{"compound": "the reaction SiH3N(C(CH3)(NCH3))(CH3)* → SiH2N(C(CH3)(NCH3))(CH3)* + H* on Ru/Si-terminated CsCl-type RuSi(110)", "method": "rev-vdW-DF2", "remark": "this method missed its lab check; it probably has a faster way to split; no saddle was found on the path", "barrier along the proposed path, relative to the adsorbed reactant [eV]": 0.34, "Ea,app along the proposed path (gas-phase reactant as reference) [eV]": -1.95}
{"compound": "reaction Al(CH3CH(CH2)CH3)3Br* → Al(CH3CH(CH2)CH3)2Br* + CH3CH(CH2)CH3* on Al-terminated γ-TiAl(110)", "method": "optB88-vdW//rev-vdW-DF2", "remark": "the same calculation in rev-vdW-DF2 missed its lab check; no saddle was found on the path", "barrier along the proposed path, relative to the adsorbed reactant [eV]": 0.43}
{"compound": "the reaction MoO2(acac)* → MoO2* + acac* on Mo(111)", "system": "acac: acetylacetonate", "method": "RPBE//rev-vdW-DF2", "remark": "an earlier saddle may be higher; no saddle, and the path may rise further", "barrier along the proposed path, relative to the adsorbed reactant [eV]": 0.45}
{"compound": "H-transfer step from adsorbed BH2Cl to the Rh(111) surface, BH2Cl* → BHCl* + H*", "method": "rev-vdW-DF2", "remark": "this method missed its lab check; no saddle was found on the path; further bonds break past the saddle; the top lies below the separated reactants or products", "barrier along the proposed path, relative to the adsorbed reactant [eV]": 0.01, "Ea,app along the proposed path (gas-phase reactant as reference) [eV]": -2.27}
{"compound": "the reaction SiH2OC(CF3)(CHC(CF3)(O))* → SiHOC(CF3)(CHC(CF3)(O))* + H* on Ir(111)", "method": "RPBE//rev-vdW-DF2", "remark": "a pose with a barely broken bond is lower; no saddle was found on the path", "barrier along the proposed path, relative to the adsorbed reactant [eV]": 0.00}
{"compound": "reaction Al(Cp)* → Al* + (Cp)* on Al-terminated θ-CuAl2(001)", "method": "RPBE//rev-vdW-DF2", "remark": "no saddle was found on the path", "barrier along the proposed path, relative to the adsorbed reactant [eV]": 0.98, "Ea,app along the proposed path (gas-phase reactant as reference) [eV]": 0.13}
{"compound": "Mo(NH3)F* → Mo(NH2)(HF)* on the Mo/N-terminated β-Mo2N(001) surface", "method": "rev-vdW-DF2", "remark": "this method missed its lab check; probably too high; no saddle, and the path may rise further", "barrier along the proposed path, relative to the adsorbed reactant [eV]": 1.79}
{"compound": "oxygen loss from adsorbed MoOBr3 (MoOBr3* → MoBr3* + O*) on the Mo/Si-terminated (110) slab of tetragonal MoSi2", "method": "rev-vdW-DF2", "remark": "this method missed its lab check; no saddle, as the path falls straight to the products", "barrier along the proposed path, relative to the adsorbed reactant [eV]": 0.80}
{"compound": "ring cleavage of surface-bound cyclo[CCCCHCHCH] to give the open-chain species CCHCHCHCC* on Ru(10-15)", "method": "RPBE//rev-vdW-DF2", "remark": "no saddle, as the path falls straight to the products", "barrier along the proposed path, relative to the adsorbed reactant [eV]": 0.48}
{"compound": "reaction Zn(C2H5)(acac)* → Zn(acac)* + C2H5* on Ni(111)", "system": "acac: acetylacetonate", "method": "r2SCAN+rVV10//rev-vdW-DF2", "remark": "the same calculation in rev-vdW-DF2 missed its lab check; no saddle, as the path falls straight to the products", "barrier along the proposed path, relative to the adsorbed reactant [eV]": 0.42, "Ea,app along the proposed path (gas-phase reactant as reference) [eV]": -2.05}
{"compound": "reaction Co(cyclo[C(CHCH3)CHCHCHCH])(EtCp)* → Co(EtCp)* + cyclo[C(CHCH3)CHCHCHCH]* on Al/Co-terminated CoAl(110)", "method": "rev-vdW-DF2", "remark": "this method missed its lab check; no saddle, as the path falls straight to the products", "barrier along the proposed path, relative to the adsorbed reactant [eV]": 0.06}
{"compound": "dissociation of adsorbed SiH2Br2 into SiHBr2* and H* on Si-terminated C54 TiSi2(111)", "method": "RPBE//rev-vdW-DF2", "remark": "no saddle, as the path falls straight to the products; the reactant is unbound in this method, so this means little; the top lies below the separated reactants or products", "barrier along the proposed path, relative to the adsorbed reactant [eV]": -0.12}
{"compound": "the reaction Al(CH3CH(CH2)CH3)2(Cp)* → Al(CH3CH(CH2)CH3)2* + (Cp)* on Al/Ni-terminated NiAl(110)", "method": "optB88-vdW//rev-vdW-DF2", "remark": "the same calculation in rev-vdW-DF2 missed its lab check; no saddle, as the path falls straight to the products", "barrier along the proposed path, relative to the adsorbed reactant [eV]": 0.04, "Ea,app along the proposed path (gas-phase reactant as reference) [eV]": -1.17}
{"compound": "elementary step Co(CO)2* → Co(CO)* + CO* on CoSi(100) with mixed Co/Si termination", "method": "r2SCAN+rVV10//rev-vdW-DF2", "remark": "the same calculation in rev-vdW-DF2 missed its lab check; the energy of spin polarization is rev-vdW-DF2's; no saddle was found on the path; the slab's lower magnetic state isn't used", "barrier along the proposed path, relative to the adsorbed reactant [eV]": 0.36}
{"compound": "the reaction Zn(C2H5)F* → ZnF* + C2H5* on W(110)", "method": "optB88-vdW//rev-vdW-DF2", "remark": "the same calculation in rev-vdW-DF2 missed its lab check; an adsorbate has partly split; no saddle, as the path falls straight to the products; further bonds break past the saddle", "barrier along the proposed path, relative to the adsorbed reactant [eV]": 0.02}